DFT results

Q: What does rev-vdW-DF2 give for Al(C₂H₅)₃(ads) on (Al,Rh)-terminated RhAl(110) with preadsorbed Al (15.8 nm⁻²) (supercell area of 1.01 nm²) (remark: the surface itself rearranges)?
A: The nearest-neighbor distance from adsorbate Al to surface Al is 2.75 Å, the nearest-neighbour C_ads–Al_surf distance is 2.10 Å, the r_max(Al–C), adsorbate-internal bonds is 2.39 Å and the r(C–C) within the adsorbate is 1.54 Å.

Q: What does optB88-vdW on rev-vdW-DF2 geometries give for an ordered monolayer of the amine C6H7N (R-NH2 → RNH2*, R = phenyl) on bare Ta(110) surface (areal density 5.21 nm⁻², 2-molecule supercell) (remark: not checked against measurements; not every molecule is bonded to the surface)?
A: The ΔE_rxn per molecule (vs uncoated surface + gas, negative if favourable) is -0.95 eV.